According to DFT (r2SCAN), the 11 O atoms (those within 4 Å of the defect) at an O vacancy holding one H (charge +1; as H on metal; the missing O was bonded to 1 In, 1 Ga and 1 Zn; nearest metals Ga at 1.7 Å, Zn at 2.0 Å, In at 2.3 Å, Ga at 2.8 Å and Ga at 3.3 Å) in amorphous InGaZnO<sub>4</sub> with a low mass density of 5.53 g cm⁻³ (remark: not checked against measurements; a learned potential made the glass; includes a lasting rearrangement of the glass; without the cell's charged background, about 0.2 eV higher per unit of positive charge) has a mean initial-state O 1s binding-energy shift (relative to the same atoms without the defect) of 0.24 eV.